{"formula": "S at the symmetric Σ7 [1̄11] tilt grain boundary on the (321) plane in bcc Mo", "case": "one solute atom per 0.93 nm²", "xc": "r2SCAN meta-GGA", "remark": "this method missed its lab check", "segregation energy at the most stable site, relative to a substitutional site in bulk Mo (negative = favorable segregation) [eV]": -2.47}